DFT results

With PBE0-D3(BJ)//ωB97X-D3(BJ), we obtain for the polar dissociation of an isolated ZrFCl2 molecule to ZrCl2⁺ and F⁻ by electron impact (remark: not checked against measurements) a 0 K thermochemical limit for the reaction of 10.68 eV.
Calculations on the gas-phase ion-pair formation e⁻ + acnac → CH3CCHC(O)CH3⁻ + NMe⁺ (rearranged) + e⁻ (parent molecule: the neutral radical of the 4-methylamino-3-penten-2-onato ligand) with ωB97M-V//ωB97X-D3(BJ) (remark: not checked against measurements) yield a 0 K thermochemical limit for the reaction of 10.14 eV.
Calculations on the gas-phase dissociative ionization e⁻ + SiCl(NMe2)3 → SiCl(NMe2)2 + NMe2⁺ + 2 e⁻ with PBE0-D3(BJ)//ωB97X-D3(BJ) (remark: not checked against measurements; a ground state's spin is unsure; the ion is taken intact, though it has a lower isomer) yield a 0 K thermochemical limit for the reaction of 12.66 eV.
With CCSD(T)//ωB97X-D3(BJ), we obtain for the gas-phase dissociative electron attachment e⁻ + SeMe(SiH3) → SeMe⁻ + SiH3 (remark: not checked against measurements) a 0 K thermochemical limit for the reaction of 1.38 eV.
Calculations on the gas-phase ion-pair formation e⁻ + CoMe2 → CoMe⁺ + CH3⁻ + e⁻ with r2SCAN-D4//ωB97X-D3(BJ) (remark: not checked against measurements) yield a 0 K thermochemical limit for the reaction of 9.67 eV.
Calculations on the gas-phase ion-pair formation e⁻ + YCl3(CO) → YCl3⁻ + CO⁺ + e⁻ with ωB97M-V//ωB97X-D3(BJ) (remark: not checked against measurements) yield a 0 K thermochemical limit for the reaction of 13.35 eV.
With B2GP-PLYP-D3(BJ)//ωB97X-D3(BJ), we obtain for the gas-phase dissociative electron attachment e⁻ + Rh(C5Me5)(CO) → Rh(C5Me5)⁻ + CO (remark: not checked against measurements; a ground state's spin is unsure) a 0 K thermochemical limit for the reaction of 1.96 eV.
With B2GP-PLYP-D3(BJ)//ωB97X-D3(BJ), we obtain for the gas-phase dissociative ionization e⁻ + MnMe(CO) → MnMe⁺ + CO + 2 e⁻ (remark: not checked against measurements; spin-contaminated; a structure keeps a stray imaginary mode) a 0 K thermochemical limit for the reaction of 7.07 eV.
Calculations on the reaction Al(OH)3(g) + e⁻ → Al(OH)2(g) + OH⁺(g) + 2e⁻ with r2SCAN-D4//ωB97X-D3(BJ) (remark: not checked against measurements) yield a 0 K thermochemical limit for the reaction of 18.28 eV.
With r2SCAN-D4//ωB97X-D3(BJ), we obtain for the gas-phase dissociative electron attachment e⁻ + SiMe(NMe2)3 → SiMe(NMe2)2⁻ + NMe2 (remark: not checked against measurements) a 0 K thermochemical limit for the reaction of 3.01 eV.
Calculations on the gas-phase dissociative electron attachment e⁻ + Zr(OMe) → Zr⁻ + OCH3 with PBE0-D3(BJ)//ωB97X-D3(BJ) (remark: not checked against measurements; an atom's spin-orbit lowering may be too small) yield a 0 K thermochemical limit for the reaction of 4.10 eV.
With ωB97M-V//ωB97X-D3(BJ), we obtain for the gas-phase dissociative electron attachment e⁻ + Hf(OEt) → Hf + OEt⁻ (remark: not checked against measurements; an atom's spin-orbit lowering may be too small) a 0 K thermochemical limit for the reaction of 3.58 eV.
With PBE0-D3(BJ)//ωB97X-D3(BJ), we obtain for the gas-phase EI fragmentation pathway RuI(CO)4 + e⁻ → [RuI(CO)3]⁺ + CO + 2e⁻ (remark: not checked against measurements) a 0 K thermochemical limit for the reaction of 9.11 eV.
With ωB97M-V//ωB97X-D3(BJ), we obtain for the gas-phase dissociative ionization e⁻ + MnS2 → MnS + S⁺ + 2 e⁻ (remark: not checked against measurements; spin-contaminated) a 0 K thermochemical limit for the reaction of 13.40 eV.
With r2SCAN-D4//ωB97X-D3(BJ), we obtain for the gas-phase dissociative electron attachment e⁻ + Si(nBu)Cl2 → Si(nBu)Cl⁻ + Cl (remark: not checked against measurements) a 0 K thermochemical limit for the reaction of 2.62 eV.
Calculations on the gas-phase dissociative electron attachment e⁻ + TiEtCl3 → TiCl3⁻ + C2H5 with r2SCAN-D4//ωB97X-D3(BJ) (remark: not checked against measurements) yield a 0 K thermochemical limit for the reaction of 0.32 eV.
Calculations on the gas-phase dissociative electron attachment e⁻ + TiF4(CO) → TiF4⁻ + CO with ωB97M-V//ωB97X-D3(BJ) (remark: not checked against measurements) yield a 0 K thermochemical limit for the reaction of -1.64 eV.
With PBE0-D3(BJ)//ωB97X-D3(BJ), we obtain for the gas-phase ion-pair formation e⁻ + PtOCl → PtCl⁺ + O⁻ + e⁻ (remark: not checked against measurements; a ground state's spin is unsure) a 0 K thermochemical limit for the reaction of 12.06 eV.
With ωB97M-V//ωB97X-D3(BJ), we obtain for the polar dissociation of an isolated SiH2(AsH3) molecule to SiH(AsH3)⁺ and H⁻ by electron impact (remark: not checked against measurements) a 0 K thermochemical limit for the reaction of 9.20 eV.
With PBE0-D3(BJ)//ωB97X-D3(BJ), we obtain for the process Ge(O)H2(g) + e⁻ → Ge(O)H⁺(g, rearranged) + H(g) + 2e⁻ (remark: not checked against measurements) a 0 K thermochemical limit for the reaction of 8.44 eV.
Calculations on the gas-phase dissociative electron attachment e⁻ + Ti(SH)3 → Ti(SH)2 + SH⁻ with PBE0-D3(BJ)//ωB97X-D3(BJ) (remark: not checked against measurements) yield a 0 K thermochemical limit for the reaction of 1.17 eV.
Calculations on the gas-phase dissociative electron attachment e⁻ + GaCl2(OSiMe3) → GaCl(OSiMe3)⁻ + Cl with PBE0-D3(BJ)//ωB97X-D3(BJ) (remark: not checked against measurements) yield a 0 K thermochemical limit for the reaction of 1.39 eV.
Calculations on the O2CH + H⁺ + 2e⁻ channel in the electron ionization of gas-phase HCOOH (parent molecule: formic acid) with r2SCAN-D4//ωB97X-D3(BJ) yield a 0 K thermochemical limit for the reaction of 17.99 eV.
With r2SCAN-D4//ωB97X-D3(BJ), we obtain for the gas-phase ion-pair formation e⁻ + InMe2(NH3) → InMe(NH3)⁺ + CH3⁻ + e⁻ (remark: not checked against measurements) a 0 K thermochemical limit for the reaction of 7.78 eV.